compound  symmetry  case  theory  remark  result
Ru  P63/mmc  interstitial P, most stable site, P next to 6 Ru, P taken from PH3 with release of H2  DFT (r2SCAN)  not checked against measurements; the small cell strains the interstitial, raising its energy  E$_{sol}$ (no ZPE) 3.37 eV; ZPE-corrected solution energy 3.23 eV
Mo in place of one Zr atom 4.6 Å below the Si-terminated ZrSi2(021) surface  -  axes c < a < b  rev-vdW-DF2  -  perpendicular height of molybdenum measured from the outermost atoms of the clean surface -4.66 Å; displacement Δr of Mo from its nominal lattice site 0.08 Å; d$_{min}$(Mo–Si) 2.63 Å; atoms-in-molecules (AIM) charge of molybdenum 0.32 e; maximum host-atom displacement 0.10 Å
monoclinic β-Ga$_2$O$_3$ (C2/m) with 8.33% of the Ga atoms replaced by Ce (3.2×10²¹ cm⁻³)  -  periodic array of neutral dopants, site beside 6 O, at the undoped r2SCAN lattice, no spin-orbit coupling  TASK on r2SCAN geometries  the same calculation in HSE06 missed its lab check; dopant states pin the Fermi level, so the carrier count is an estimate  Moss–Burstein shift from rigid-band filling of the pure host to the same electron concentration 0.454 eV; optical effective mass of the undoped host in the rigid-band approximation at the same electron concentration 0.358 m0; unscreened ħω_p (undoped host, rigid bands, same electron concentration) 0.989 eV
transition state of the gas-phase oxidative addition MoCp2 + SiH2Cl2 → Mo(SiH2Cl)Cp2Cl  -  triplet path  ωB97X-D3(BJ)  -  imaginary frequency ν‡ (absolute value) 138 1/cm; r_C–Si (extra reactant–reactant bond) 2.83 Å; MBO of the extra C–Si bond between the two reactants 0.14; sum of Hirshfeld atomic charges Σq over the fragment from reactant 1 0.51 e; sum of atomic spin populations over the first reactant 1.83
β-Si3N4(0001) with 6.0 NH2 and 6.0 NH per nm²  -  reaction Ru(dmbd)(CO)3 → Ru(dmbd)(CO)2* + CO (neutral ligand's displacement; dmbd = 2,3-dimethylbutadiene), 1.50 nm² cell  transition-state theory on HSE06-D3(BJ)//r2SCAN+rVV10  not checked against measurements  log10 of the rate coefficient in s⁻¹ for crossing the barrier out of the adsorbed state at 100 °C -9.6; log10 of the rate coefficient in s⁻¹ for crossing the barrier out of the adsorbed state at 200 °C -4.9; log10 of the rate coefficient in s⁻¹ for crossing the barrier out of the adsorbed state at 300 °C -1.8; log10 of the rate coefficient in s⁻¹ for crossing the barrier out of the adsorbed state at 400 °C 0.3
amorphous SiO$_2$ surface bearing 4.1 OH groups per nm²  -  reaction O-H* + O-Ru(C5H5)* → (O)2Ru* + CpH (later ligand exchange; following O-H* + RuCp2 → O-Ru(C5H5)* + CpH; the grafted Ru is bonded to one O and one OH of the surface), 1.45 nm² cell  HSE06-D3(BJ)//r2SCAN+rVV10  not checked against measurements; may be largely strain; one patch of a glass that a learned potential made  ΔE$_{rxn}$ (separated products) 3.63 eV; E$_{rxn}$, adsorbed final state, no desorption 0.97 eV; desorption energy of the gaseous product 2.67 eV
amorphous InGaZnO4  -  Ga atom (neighbours O at 1.89, 1.90, 1.93 and 1.94 Å; H at 1.76 Å; nearest metal Zn at 2.81 Å; 1.76 Å from the defect) at interstitial H (charge -1; as H on metal; nearest metals Ga at 1.8 Å, In at 2.0 Å, Ga at 2.9 Å, In at 2.9 Å and In at 3.0 Å)  r2SCAN ΔSCF  not checked against measurements; a learned potential made the glass; usually not the lowest form at this charge; without the cell's charged background, about 0.2 eV higher per unit of positive charge  ΔE$_B$(Ga 2p) with respect to the pristine-film Ga average -0.02 eV
dissociation of adsorbed CH$_2$CH into CH$_2$C* and H* on Si-terminated C54 TiSi$_2$(111)  -  -  RPBE//rev-vdW-DF2  -  forward barrier E$_a$,fwd, referenced to the adsorbed reactant 1.24 eV
CH$_3$N* → CH$_3$* + N* on W(110)  -  -  r2SCAN+rVV10//rev-vdW-DF2  not checked against measurements  reaction energy E$_{rxn}$, non-interacting separate adsorbates -0.75 eV
layered h-GaN (constrained flat) doped with 8.33 cat.% Zn and with O on 8.33% of the anion sites  -  stress-free, one quasi-random Ga44Zn4N44O4 cell  HSE06 on r2SCAN+rVV10 geometries  this method missed its lab check  theoretical bandgap (counting any defect levels) 2.64 eV
CH$_3$N(C)CH$_2$CNCH on Co(0001)  -  -  RPBE//rev-vdW-DF2  the same calculation in rev-vdW-DF2 missed its lab check  formation energy taking CH$_4$(g), NH$_3$(g) and H$_2$(g) as reference states 9.10 eV
zincblende gallium(III) arsenide  -  $\mathrm{V_{As}}$-$\mathrm{N_{As}}$ pair, charge -1, C1 symmetry, local vibrational mode: the 2nd highest of 3  RPBE at r2SCAN's lattice  -  vibrational wavenumber in the harmonic approximation using a cell with 64 sites and a single k point 442 1/cm
Mo(C$_6$H$_6$)(CO)$_2$* on O-precovered Mo(110), 11.4 O nm⁻²  -  1.75 nm² cell  rev-vdW-DF2  this method missed its lab check on clean surfaces; the layer rearranges into a higher form than its reference, and a lower one may exist; the layer has a lower arrangement that the search missed  energy of formation from Mo(s), CH$_4$(g), H$_2$O(g) and H$_2$(g) 7.81 eV; coverage-induced change in adsorption energy from the clean surface (positive if weaker) 1.87 eV
ligand-exchange pathway from SiHCl$_3$ + BH$_3$ to SiH$_2$Cl$_2$ + BH$_2$Cl in the gas phase  -  -  CCSD(T)//ωB97X-D3(BJ)  not checked against measurements  H(TS) − H(separated reactants) at 298 K on the singlet (S = 0) surface 61.2 kJ/mol
elemental silicon  Fd$\bar{3}$m, no. 227  cleavage on the (100) plane, cut between atomic planes 1.36 Å apart, reconstructed in a cell of 7.69 × 7.69 Å  HSE06 on r2SCAN geometries  not checked against measurements  relaxed W$_{sep}$ (two-surface total, lowest-energy r2SCAN geometry found) 2.87 J m⁻²
nickel disilicide  Fm$\bar{3}$m, no. 225  free-standing 1.55 nm thick (111) film, 15 atomic layers, both faces Si-terminated and cut 0.78 Å above the next Ni layer, 300 K, current along [10-1]  DFT (r2SCAN)  not checked against measurements  ballistic conductance per width G/W at -0.2 eV relative to the Fermi level 7.20 G₀/nm; ballistic conductance per width G/W at -0.1 eV relative to the Fermi level 7.99 G₀/nm; ballistic conductance per width G/W at +0.1 eV relative to the Fermi level 10.4 G₀/nm; ballistic conductance per width G/W at +0.2 eV relative to the Fermi level 9.87 G₀/nm
clean TiN(100) vs. a-SiO$_2$ with 4.1 OH/nm²  -  initial uptake of trimethylindium after the inhibitor (dimethylamino)trimethylsilane (100 Pa; a layer with a one-molecule gap in each cell wherever it stays), precursor at 10 Pa  transition-state theory on rev-vdW-DF2//r2SCAN+rVV10 (no better than guessing on published processes)  this method missed its lab check on sticking probabilities; first steps on ideal surfaces, not a film's selectivity; one patch of a glass that a learned potential made; the limits are for a further step that takes 1 s or no time; the slab has a lower form; this approach missed its lab check on selectivity; uptake on SiO2 may be too high  lower limit of log10(uptake rate on TiN(100) / uptake rate on SiO$_2$) at 150 °C -0.8; lower limit of log10(uptake rate on TiN(100) / uptake rate on SiO$_2$) at 250 °C -3.0; upper limit of log10 of the uptake rate on TiN(100) over that on SiO$_2$ at 150 °C 8.0; upper limit of log10 of the uptake rate on TiN(100) over that on SiO$_2$ at 250 °C 6.8
pristine (0001) facet of α-phase Al$_2$O$_3$  -  surface O atom (bonded to H and 3 Al; donating an H bond to O; 0.1 Å below the adsorbate-free surface's top heavy atom) beside reacted CF3COOH (split into C2F3O2 (on Al) and H (on O)), coverage 0.73 per nm²  r2SCAN+rVV10  other products may be lower  length of the O–H bond 0.99 Å; minimum bond distance r$_{min}$(O–Al) 1.81 Å; max. O-Al bond distance 2.03 Å; d(H···O) of the donated H-bond 1.66 Å
elementary step AlBr$_2$Cl* → AlBrCl* + Br* at the Al/Sc-terminated (111) surface of Al$_3$Sc  -  -  harmonic transition-state theory on rev-vdW-DF2  this method missed its lab check on barriers  log10(k$_1$/s⁻¹), forward step, T = 200 °C 11.2; log10(k$_1$/s⁻¹), forward step, T = 300 °C 11.4; log10(k$_1$/s⁻¹), forward step, T = 400 °C 11.6; log10 of the reverse rate coefficient in s⁻¹ per surface site at 300 °C, for unit coverages of the reacting species 9.5; log10 γ at 300 °C, γ = reaction probability per gas-surface collision 0.0
Cl at an interstitial site in amorphous In-Ga-Zn oxide (In:Ga:Zn = 2:3:1 at. ratio)  -  at a site where it rests at charge -1 as a chloride ion, with Cl bonded to Zn at 2.30 Å, Zn at 2.41 Å, Ga at 2.58 Å, Fermi level at the conduction band minimum, against ½Cl2  DFT (r2SCAN)  a learned potential made the glass; not checked against measurements; one site in one model  defect formation energy, q = -1 0.10 eV
the gas-phase ion-pair formation e⁻ + TiCl(NH2)2 → TiCl(NH2)⁺ + NH2⁻ + e⁻  -  -  PBE0-D3(BJ)//ωB97X-D3(BJ)  not checked against measurements  thermodynamic threshold (T = 0 K) 10.55 eV
Pt$_2$Sn$_3$ intermetallic  P6$_3$/mmc, no. 194  r2SCAN structure  hybrid DFT (HSE06)  -  v$_F$ (Fermi-surface average) 11.3 ×10⁵ m/s
a-HfO$_2$ with an OH site density of 6.7 sites/nm²  -  reaction O-H* + Hf(NMe2)4 → O-Hf(NMe2)3* + HNMe2 (Hf(NMe2)4 = tetrakis(dimethylamido)hafnium) at a full inhibitor layer of ethanol (bound by EtOH + OH* → C2H5O* + H2O; 5.9 per nm²), less one molecule per cell,, 1.19 nm² cell  rev-vdW-DF2//r2SCAN+rVV10  not checked against measurements; one patch of a glass that a learned potential made; the separated products may be too high  reaction energy from the separated reactants to the separated products 0.17 eV
the gas-phase ion-pair formation e⁻ + Me2S → SMe⁻ + CH3⁺ + e⁻  -  parent molecule: dimethyl sulfide  ωB97M-V//ωB97X-D3(BJ)  not checked against measurements  thermodynamic threshold (T = 0 K) 11.05 eV